{"formula": "C18H16CuNa2O16", "sg": "P-1", "xc": "r2SCAN+rVV10", "O 2p electron count per atom (filled states)": 4.8, "centroid of the occupied O 2p PDOS (E_VBM = 0) [eV]": -3.94}
{"formula": "NaBiWMoO8", "sg": "I-4", "xc": "r2SCAN", "abs(CQ) for Bi [MHz]": 23.4, "max. NQR freq. (Bi) [MHz]": 3.89, "tungsten electric field gradient (Vzz) [×10²¹ V/m²]": 5.81, "tungsten electric field gradient (EFG) asymmetry parameter": 0.00, "molybdenum electric field gradient (Vzz) [×10²¹ V/m²]": 9.78, "molybdenum electric field gradient (EFG) asymmetry parameter": 0.00}
{"formula": "Sc3Ru2Zn", "sg": "P4/mmm", "xc": "r2SCAN", "abs(CQ) for Zn [MHz]": 5.52, "max. NQR freq. (Zn) [MHz]": 1.66}
{"formula": "TlFeMo2O8", "sg": "P-3m1", "xc": "r2SCAN+U", "ab-plane effective electron mass [mₑ]": 2.2, "effective electron mass in the c direction [mₑ]": 43}
{"formula": "Ni2Au", "sg": "Fd-3m", "xc": "r2SCAN", "absorptive part of the interband relative permittivity at 3 eV": 12, "absorptive part of the interband relative permittivity at 5 eV": 4.8}
{"formula": "ScMg2Au2", "sg": "Pmmn", "xc": "r2SCAN", "scandium electric field gradient (Vzz) [×10²¹ V/m²]": -1.77, "scandium electric field gradient (EFG) asymmetry parameter": 0.66, "abs(CQ) for Sc [MHz]": 9.42, "max. NQR freq. (Sc) [MHz]": 1.93}
{"formula": "orthorhombic potassium sulfocyanate", "xc": "r2SCAN", "rigidity modulus [GPa]": 10.7, "Young's modulus [GPa]": 26.9, "Poisson ratio (ν)": 0.26, "ρ [g/cm3]": 1.92, "incompressibility K [GPa]": 18.0, "elastic anisotropy (universal index)": 0.74, "expt.": "density 1.886 g/cm³ (printed as relative density)"}
{"formula": "Y3AuN", "sg": "Pm-3m", "xc": "r2SCAN", "plasma energy [eV]": 2.63, "r.m.s. Fermi speed [×10⁵ m/s]": 2.55, "ρ0 × λ [×10⁻¹⁶ Ω m²]": 20.6, "spin polarization P of the electric current [%]": -39}